crystal & space group & theory & result \\
\hline
CsScGeCl$_{6}$ & P312 & r2SCAN+rVV10 & electrons per atom (filled shells, Cl 3p) 5.5; band centre from the valence band top (filled shells, Cl 3p) -2.37 eV \\
Ba3Pd3In & Cmcm & DFT-r2SCAN & electrons per atom (filled shells, In 5p) 2.5; band centre from the Fermi level (filled shells, In 5p) -1.96 eV \\
Mg$_{2}$AgIn & P4/mmm & DFT-r2SCAN & electrons per atom (filled shells, Ag 4d) 9.9; band centre from the Fermi level (filled shells, Ag 4d) -5.61 eV; electrons per atom (filled shells, In 5s) 1.5; band centre from the Fermi level (filled shells, In 5s) -5.48 eV; electrons per atom (filled shells, In 5p) 2.9; band centre from the Fermi level (filled shells, In 5p) -3.02 eV \\
Gd$_{3}$Mg$_{3}$HgGa$_{2}$ & P-62m & DFT-r2SCAN & electrons per atom (filled shells, Gd 5d) 2.3; band centre from the Fermi level (filled shells, Gd 5d) -1.57 eV; electrons per atom (filled shells, Gd 4f) 7.0; band centre from the Fermi level (filled shells, Gd 4f) -5.41 eV; electrons per atom (filled shells, Hg 5d) 9.9; band centre from the Fermi level (filled shells, Hg 5d) -7.83 eV \\
W2O5 & Cmmm & r2SCAN+U & electrons per atom (filled shells, W 5d) 3.3; band centre from the Fermi level (filled shells, W 5d) -5.95 eV; electrons per atom (filled shells, O 2p) 4.9; band centre from the Fermi level (filled shells, O 2p) -5.78 eV \\
K2Cd2PoO6 & C2/m & DFT-r2SCAN & electrons per atom (filled shells, K 3p) 6.0; band centre from the valence band top (filled shells, K 3p) -12.11 eV; electrons per atom (filled shells, Cd 4d) 10; band centre from the valence band top (filled shells, Cd 4d) -6.34 eV; electrons per atom (filled shells, Po 6p) 1.4; band centre from the valence band top (filled shells, Po 6p) -4.16 eV \\
Ba$_{6}$Gd$_{2}$W$_{3}$O$_{18}$ & R-3m & DFT-r2SCAN & electrons per atom (filled shells, Ba 5p) 5.9; band centre from the valence band top (filled shells, Ba 5p) -10.87 eV; electrons per atom (filled shells, Gd 5d) 1.4; band centre from the valence band top (filled shells, Gd 5d) -2.61 eV; electrons per atom (filled shells, Gd 4f) 7.1; band centre from the valence band top (filled shells, Gd 4f) -1.84 eV \\
Ba2C2At & C2/c & r2SCAN+rVV10 & electrons per atom (filled shells, Ba 5p) 5.9; band centre from the Fermi level (filled shells, Ba 5p) -14.31 eV; electrons per atom (filled shells, C 2p) 3.4; band centre from the Fermi level (filled shells, C 2p) -4.39 eV; electrons per atom (filled shells, At 6p) 5.7; band centre from the Fermi level (filled shells, At 6p) -4.62 eV \\
1T-tantalum(IV) selenide & - & r2SCAN+rVV10 & electrons per atom (filled shells, Ta 5d) 3.9; electrons per atom (filled shells, Se 4p) 4.3; band centre from the Fermi level (filled shells, Se 4p) -3.85 eV \\
La4Ag3 & I4/mmm & DFT-r2SCAN & electrons per atom (filled shells, La 5d) 2.3; band centre from the Fermi level (filled shells, La 5d) -1.30 eV; electrons per atom (filled shells, La 4f) 0.1; band centre from the Fermi level (filled shells, La 4f) -1.19 eV; electrons per atom (filled shells, Ag 4d) 9.7; band centre from the Fermi level (filled shells, Ag 4d) -5.01 eV \\
TiGa$_{2}$Al & I-4m2 & DFT-r2SCAN & electrons per atom (filled shells, Ti 3d) 3.1; band centre from the Fermi level (filled shells, Ti 3d) -1.51 eV; electrons per atom (filled shells, Ga 4s) 1.1; band centre from the Fermi level (filled shells, Ga 4s) -6.25 eV; electrons per atom (filled shells, Ga 4p) 2.2; band centre from the Fermi level (filled shells, Ga 4p) -3.65 eV \\
C$_{4}$H$_{12}$Cl$_{2}$CuN$_{20}$ & P4nc & r2SCAN+rVV10 & electrons per atom (filled shells, Cu 3d) 9.2; band centre from the valence band top (filled shells, Cu 3d) -2.63 eV; electrons per atom (filled shells, C 2p) 1.7; band centre from the valence band top (filled shells, C 2p) -6.56 eV; electrons per atom (filled shells, N 2p) 3.1; band centre from the valence band top (filled shells, N 2p) -5.21 eV \\